DFT results

rSCAN predicts that ordered Zr<sub>0.5</sub>Hf<sub>0.5</sub>Si [Pm] (at the lattice parameters of ZrTiSi<sub>2</sub>) has a DOS within ~0.4 eV of E<sub>F</sub> of 0.240 states/eV per atom.
DFT-PBEsol predicts that HfTaC<sub>2</sub> [P2/m] has a DOS within ~0.4 eV of E<sub>F</sub> of 0.260 states/eV per atom.
SCAN predicts that HfZr<sub>2</sub>GeS<sub>8</sub> [Pmm2] has a DOS within ~0.4 eV of E<sub>F</sub> of 0.342 states/eV per atom.
DFT-PBE gives Fe7Co4Ni3 [P4/mmm] (+1% uniaxial strain along [001]) a DOS within ~0.4 eV of E<sub>F</sub> of 0.941 states/eV per atom, a spin polarization near the Fermi level of -61.48 %, a maximum spin magnetic moment on a single atom of 2.783 Bohr magnetons, a strain energy of 0.203 meV atom⁻¹ and a σ (uniaxial, tension positive) of 0.395 GPa.
DFT-PBE gives WMo2ReS8 [P3m1] ([1-100]–[11-20] shear strain: +1.5%) a DOS within ~0.4 eV of E<sub>F</sub> of 0.255 states/eV per atom.
DFT-PBEsol predicts that Pt<sub>2</sub>Ge<sub>3</sub> [Pnma] (uniaxially strained by +0.8% along [001]) has a DOS within ~0.4 eV of E<sub>F</sub> of 0.259 states/eV per atom, a strain energy of 0.567 meV atom⁻¹ and a σ (uniaxial, tension positive) of 1.247 GPa.
r2SCAN+D3(BJ) gives MgAl<sub>2</sub> [Fmmm] a DOS within ~0.4 eV of E<sub>F</sub> of 0.374 states/eV per atom.
DFT-PBE gives Au5Cu3Sn8 [C2/m] a DOS within ~0.4 eV of E<sub>F</sub> of 0.369 states/eV per atom, a shear modulus (VRH average) of 24.99 GPa, an E<sub>VRH</sub> of 67.46 GPa, an isotropic Poisson ratio (VRH) of 0.350, a polycrystalline P-wave velocity of 3.292 km/s and a v<sub>t</sub> (polycrystal) of 1.582 km/s.